- Zr2FeCoSb2 (P-4m2), double counting: fixed, kelvin: 600: PBEsol+DMFT at 600 K with a fixed double counting magnetic ions' share of the states at the poorer edge of the gap by DMFT, taken as 0 if there is no gap or a wide band sets it 0.0 %
- BeAl2S4 (Pnma): r²SCANh calculated least direct gap 3.76 eV, density 2.75 g/cm³
- Si5N2Te2Cl10 (P1): r²SCAN+D4 density 2.30 g/cm³, energy above competing phases 86 meV/atom
- NaSbSe2 (R-3m): r2SCAN density 4.86 g/cm³, energy above competing phases 33 meV/atom, cohesive energy 2.89 eV/atom [measured: NaSbSe2 (β, NaCl type, high-temperature modification, Fm-3m): density = 4.73 g/cm³ (X-ray density)]